Simulation summary

crystal & symmetry & system & theory & result \\
\hline
CsAu$_{4}$Bi$_{12}$ & Im$\bar{3}$, #204 & - & r2SCAN+rVV10 & ΔE$_{f}$ -0.07 eV atom⁻¹ \\
CaSnGeO$_{5}$ & C2/c, #15 & - & an optimally tuned hybrid (PBE-based, with a spin-orbit correction) & computed lowest direct band gap minus fundamental band gap from the optimally tuned hybrid 0.02 eV \\
Zr2TiO6 & P42/mnm & - & r2SCAN & modulus of rigidity 104 GPa; modulus of elasticity in tension 270 GPa \\
TiMn$_{8}$Ni$_{9}$Al$_{18}$ & C2/m, #12 & (110) surface plane & r2SCAN & surface energy 1.97 J/m^2 \\
Ag$_{3}$In$_{2}$(PO$_{4}$)$_{3}$ & C2/c, #15 & - & HSE06 & computed E$_{gap}$ 3.12 eV \\
Be$_{7}$Sn$_{9}$As$_{16}$ & I$\bar{4}$, #82 & - & r2SCANh & net magnetic moment μ 0.00 μB per atom \\
La$_{3}$Tb & I4/mmm, #139 & (111) surface plane & r2SCAN & workfunction 3.00 eV \\
Sc$_{32}$N$_{31}$ & Pm$\bar{3}$m, #221 & non-spin-polarized & r2SCAN & ΔE$_{f}$ -2.15 eV atom⁻¹ \\